DFT results

| crystal | space group | theory | enthalpy of formation [eV per atom] |
|---|---|---|---|
| KPt4Bi2 | R-3m, no. 166 | r2SCAN+rVV10 | -0.22 |
| La2Fe2Co12Zn3 | R3m, no. 160 | DFT (r2SCAN) | -0.05 |
| K3TmV2O8 | P-3m1, no. 164 | DFT (r2SCAN) | -2.83 |
| FeScSbO6 | P42nm, no. 102 | DFT-PBE | -1.85 |
| vanadium ferrite | Imma, no. 74 | DFT (r2SCAN) | -1.97 |
| Mn2F5 | C2/m | PBE+U | -2.89 |
| half-Heusler MgAuSn | F-43m | DFT (r2SCAN) | -0.47 |
| MnThF6 | Pmn21 | r2SCAN+U | -3.88 |
| CuCrCl4 | P4/mmm, no. 123 | DFT (r2SCAN) | -0.88 |
| NaCuFe2S4 | Pmn21, no. 31 | DFT (r2SCAN) | -0.70 |
| IrBi4I2 | I4/m, no. 87 | r2SCAN+rVV10 | -0.17 |
| La4Cu5Sb8 | P4mm, no. 99 | DFT (r2SCAN) | -0.76 |
| Rb5S2Cl | Pnma, no. 62 | r2SCAN+rVV10 | -1.43 |
| Ru2Br5Cl13 | P1, no. 1 | r2SCAN+rVV10 | -0.43 |
| barium thioaluminate | Fdd2, no. 43 | DFT (r2SCAN) | -1.71 |
| post-perovskite calcium iridate | - | r2SCAN+rVV10 | -1.95 |
| V3CAs | Cmcm | DFT (r2SCAN) | -0.60 |
| BiCd2O2(AsO4) | Cmc21, no. 36 | DFT (r2SCAN) | -1.41 |
| LuOBr | P4/nmm | vdW-DF3-opt2 | -2.97 |
| HfTaAs | Pnma, no. 62 | DFT (r2SCAN) | -0.80 |
| PbThCl3F3 | P-6 | hybrid DFT (HSE06) | -2.79 |
| Cr5GaGe2 | I4/mcm, no. 140 | DFT (r2SCAN) | -0.06 |
| Ba8NiSi | P4/nmm | DFT (r2SCAN) | -0.15 |
| Mn3Sb2As | Cmcm, no. 63 | DFT (r2SCAN) | -0.30 |